Calculated properties

| Formula | Space group | Case | Method | Strain component in the direction normal to (0001) [%] |
|---|---|---|---|---|
| In4Se3S | P3m1 | -1% biaxial strain in the (0001) plane | PBE+D3(BJ) | 0.664 |
| SnInAg2 | P3m1 | +0.8% biaxial strain in the (0001) plane | DFT (PBEsol) | -0.723 |
| ZrMnO3 | R3c | -3% biaxial strain in the (0001) plane | DFT (PBE) | 3.154 |
| 4H-ZnS | - | -1.6% biaxial strain in the (0001) plane | DFT (PBE) | 0.969 |
| Bi6TeSe5 | P3m1 | +2% biaxial strain in the (0001) plane | PBE+D3(BJ) | -2.352 |
| Mn4CaO8 | R-3m | -0.5% biaxial strain in the (0001) plane | DFT (PBEsol) | 0.359 |
| CdGeSb2Se5 | P3m1 | -0.5% biaxial strain in the (0001) plane | rev-vdW-DF2 | 0.525 |
| SnGeSe4 | P-3m1 | -1% biaxial strain in the (0001) plane | r2SCAN+D3(BJ) | 0.810 |
| AlGa2InO6 | R3 | +1% biaxial strain in the (0001) plane | DFT (PBE) | -0.689 |
| Mg4As2O9 | P-3c1 | -1.2% biaxial strain in the (0001) plane | DFT (PBE) | 0.536 |
| 1T-SnS2 | - | -0.8% biaxial strain in the (0001) plane | PBE+D3(BJ) | 0.702 |
| Ba3BPO3 | P63/mmc | -1% biaxial strain in the (0001) plane | DFT (PBEsol) | 0.902 |
| Zn6MgO7 | R3m | +3% biaxial strain in the (0001) plane | DFT (PBEsol) | -2.465 |
| Zr6FeTe2 | P-62m | +3% biaxial strain in the (0001) plane | DFT (PBE) | -2.102 |
| Tl2As2SnS6 | P-3 | -2.4% biaxial strain in the (0001) plane | DFT (r2SCAN) | 2.342 |
| MnSiSb2 | P3m1 | +3% biaxial strain in the (0001) plane | DFT (LDA) | -2.106 |